## otherwise H-terminated Si(001)-(2×1), reaction SbCl3(g) → SbCl2* + Cl* (dissociative adsorption) at the two atoms of one dimer (bare Si and bare Si), 2.36 nm² surface cell
rev-vdW-DF2//r²SCAN+rVV10 results
remark: not checked against measurements
adsorption energy before reaction (negative if bound): -0.53 eV
reaction energy (from the separated reactants to the product): -2.69 eV

## amorphous Al2O3 film surface carrying 7.2 fluorine atoms per nm², reaction AlCl* + 2 F* → Al vacancy + AlF2Cl(g) at a top Al atom (originally bonded to 2 O and 2 F), 1.11 nm² surface cell
rev-vdW-DF2//r²SCAN+rVV10 results
remark: not checked against measurements; one patch of a glass that a learned potential made; the surface is metastable, as it has a lower form
desorption energy of the etch product: 2.75 eV

## amorphous phase of In-Ga-Zn-O with 2:3:1 cation stoichiometry, H atom (neighbours In at 1.79 Å (which has 5 O), Ga at 1.83 Å (4 O); nearest O at 2.33 and 2.38 Å) at interstitial H (charge -1; as H on metal; nearest metals In at 1.8 Å, Ga at 1.8 Å, Zn at 2.8 Å, Ga at 3.0 Å and In at 3.1 Å)
r2SCAN meta-GGA results
remark: such values missed their lab check, which had only other elements; a learned potential made the glass; usually not the lowest form at this charge
quadrupole coupling C_Q of ²H: 0.075 MHz
field-gradient asymmetry η: 0.15

## InAl7N8 (No. 8), Zr_{Al} center, ordered-alloy cell, site 4b, N coordination number 4, mean interatomic distance to these N atoms 1.90 Å
DD-RSH-CAM results
remark: a further charge may be stable; this method missed its lab check
highest stable charge: 1 e
lowest stable charge: 0.00 e

## the asymmetric 61.9° grain boundary (1 -5 5)/(-7 -1 1) (Σ17) in L12 Al3Lu
r2SCAN meta-GGA results
remark: may depend on the cell's size
excess volume per area: 0.32 Å
shortest Al-Al distance: 2.61 Å
shortest Al-Lu distance: 2.79 Å
shortest Lu-Lu distance: 3.71 Å

## baddeleyite-type HfO2, W_{Hf}-V_{Hf} complex, lowest-energy configuration for each charge state
HSE06 hybrid DFT results
remark: not checked against measurements
transition level above valence band (-2/-3): 3.94 eV
pressure coefficient of the transition level's height above the valence band (-2/-3): 11 meV/GPa
pressure coefficient of the transition level's depth below the conduction band (-2/-3): -10 meV/GPa

## pristine Ru(0001), ordered monolayer of the carboxylic acid C11H5F17O2 (R-COOH → RCOO* + ½ H2, R = 1H,1H,2H,2H-perfluorodecyl), surface density 2.65 molecules per nm², 1 in each cell
r²SCAN+rVV10 on rev-vdW-DF2 geometries results
remark: not checked against measurements
reaction energy per molecule (from the uncoated surface and the gas, negative if favourable): -2.31 eV
work function of the uncoated surface: 5.18 eV

## amorphous SiO2 with 4.1 OH/nm², MoO2Cl2 adsorbed on a full inhibitor layer of 2,2,6,6-tetramethyl-3,5-heptanedione (enol) (bound by Hthd + OH* → C11H19O2* + H2O; 1.4 per nm²), less one molecule per cell,, 1.45 nm² supercell
optB88-vdW//r²SCAN+rVV10 results
remark: not checked against measurements; one patch of a glass that a learned potential made; the slab has a lower form
molecular adsorption energy (negative if bound): -0.96 eV